Simulation summary

## Ca2Ni3RhGe4 (P-4m2)
r2SCAN results
Ni 3d electron count per atom (filled states): 8.9
occupied Ni 3d band centre relative to EF: -2.12 eV
Rh 4d electron count per atom (filled states): 8.4
occupied Rh 4d band centre relative to EF: -3.05 eV
Ge 4s electron count per atom (filled states): 1.5
occupied Ge 4s band centre relative to EF: -9.04 eV

## Cs3Ba4(CO3)3F5 (P63mc)
r2SCAN results
O 2p electron count per atom (filled states): 4.9
occupied O 2p band center relative to the valence band maximum: -2.71 eV
F 2p electron count per atom (filled states): 5.8
occupied F 2p band center relative to the valence band maximum: -2.45 eV

## PbCeV2O8 (I-4m2)
r2SCAN results
Pb 6s electron count per atom (filled states): 1.8
occupied Pb 6s band center relative to the valence band maximum: -4.66 eV
Pb 6p electron count per atom (filled states): 0.8
occupied Pb 6p band center relative to the valence band maximum: -4.06 eV
Ce 5d electron count per atom (filled states): 1.3
occupied Ce 5d band center relative to the valence band maximum: -3.77 eV

## Ce2Ni5Zn2 (R-3m)
r2SCAN results
Zn 3d electron count per atom (filled states): 9.9
occupied Zn 3d band centre relative to EF: -7.54 eV

## CoFeSe2 (P-4m2)
r²SCAN+rVV10 results
Co 3d electron count per atom (filled states): 7.7
occupied Co 3d band center relative to the valence band maximum: -2.44 eV
Fe 3d electron count per atom (filled states): 6.5
occupied Fe 3d band center relative to the valence band maximum: -3.49 eV
Se 4p electron count per atom (filled states): 4.6
occupied Se 4p band center relative to the valence band maximum: -3.74 eV

## V4O3F9 (P1)
r²SCAN+U results
V 3d electron count per atom (filled states): 2.9
occupied V 3d band center relative to the valence band maximum: -3.49 eV
O 2p electron count per atom (filled states): 4.6
occupied O 2p band center relative to the valence band maximum: -3.90 eV
F 2p electron count per atom (filled states): 5.6
occupied F 2p band center relative to the valence band maximum: -4.93 eV

## MnPt5Bi (P4/mmm)
r2SCAN results
Bi 6p electron count per atom (filled states): 3.1
occupied Bi 6p band centre relative to EF: -4.05 eV

## La3TiO4Cl5 (Pnma)
r2SCAN results
O 2p electron count per atom (filled states): 4.8
occupied O 2p band center relative to the valence band maximum: -1.80 eV
Cl 3p electron count per atom (filled states): 5.4
occupied Cl 3p band center relative to the valence band maximum: -1.54 eV

## PdPt5Cu4 (P4/mmm)
r2SCAN results
Pd 4d electron count per atom (filled states): 9.2
occupied Pd 4d band centre relative to EF: -2.74 eV
Pt 5d electron count per atom (filled states): 9.1
occupied Pt 5d band centre relative to EF: -3.02 eV
Cu 3d electron count per atom (filled states): 9.7
occupied Cu 3d band centre relative to EF: -2.36 eV

## CsMo(SO4)2 (P-3)
r²SCAN+U results
Cs 5p electron count per atom (filled states): 6.0
occupied Cs 5p band center relative to the valence band maximum: -6.58 eV
Mo 4d electron count per atom (filled states): 4.0
occupied Mo 4d band center relative to the valence band maximum: -2.71 eV
S 3p electron count per atom (filled states): 1.2
occupied S 3p band center relative to the valence band maximum: -7.34 eV

## IrPdAl2 (P4/mmm)
r2SCAN results
Ir 5d electron count per atom (filled states): 8.2
occupied Ir 5d band centre relative to EF: -3.80 eV
Pd 4d electron count per atom (filled states): 9.4
occupied Pd 4d band centre relative to EF: -4.19 eV
Al 3p electron count per atom (filled states): 2.2
occupied Al 3p band centre relative to EF: -4.95 eV

## C4H10O6Zn (C2/c)
r²SCAN+rVV10 results
Zn 3d electron count per atom (filled states): 10
occupied Zn 3d band center relative to the valence band maximum: -3.75 eV
H 1s electron count per atom (filled states): 0.5
occupied H 1s band center relative to the valence band maximum: -4.86 eV
C 2p electron count per atom (filled states): 2.5
occupied C 2p band center relative to the valence band maximum: -4.32 eV

## Ti2Rh2In (P4/mbm)
r2SCAN results
In 5p electron count per atom (filled states): 2.4
occupied In 5p band centre relative to EF: -3.20 eV

## BaAu5Ga2 (Immm)
r2SCAN results
Ga 4p electron count per atom (filled states): 2.5
occupied Ga 4p band centre relative to EF: -3.34 eV

## PdZr6Cl15 (Im-3m)
r²SCAN+rVV10 results
Pd 4d electron count per atom (filled states): 8.9
occupied Pd 4d band centre relative to EF: -5.46 eV
Zr 4d electron count per atom (filled states): 2.5
occupied Zr 4d band centre relative to EF: -4.37 eV
Cl 3p electron count per atom (filled states): 5.4
occupied Cl 3p band centre relative to EF: -5.61 eV

## MgNi3P2 (C2/m)
r2SCAN results
Ni 3d electron count per atom (filled states): 8.9
occupied Ni 3d band centre relative to EF: -2.54 eV
P 3p electron count per atom (filled states): 4.1
occupied P 3p band centre relative to EF: -5.15 eV